compound; symmetry; case; functional; density of electronic states g(E) within roughly 0.2 eV on either side of the Fermi level [states/eV per atom]
ZnSc₂Mg; P4mm, #99; (110) surface plane, film 11.1 angstroms in thickness; HSE; 0.701